## bare W(110) slab, MoF6 adsorbed on a full inhibitor layer of bis(dimethylamino)dimethylsilane (bound by SiMe2(NMe2)2 → SiC4H12N* + C2H6N*; 1.3 per nm²), less one molecule per cell,, supercell area of 1.48 nm²
r2SCAN+rVV10 results
shortest adsorbate–surface F–W distance (F of the adsorbate, W of the surface): 2.02 Å
height of the precursor's Mo relative to the undisturbed layer's topmost non-H atom: -0.9 Å
adsorbate net charge from Bader analysis: -1.96 e